Task: estimate the r2SCAN+rVV10 result for NiCl2 in bilayer form.
Answer: energy per unit area required to separate the layers 0.217 J/m^2, interlayer shear stiffness 11.5 GPa/nm and van der Waals gap (nucleus to nucleus) 3.112 Å

Task: estimate the r2SCAN+rVV10 result for Ba2ZrO4(110) grown on Bi2O3(010).
Answer: work per unit area to separate the interface into two free surfaces 0.78 J/m^2, shortest nearest-neighbour distance across the interface 2.09 Å and dipole potential step across the interface 0.79 eV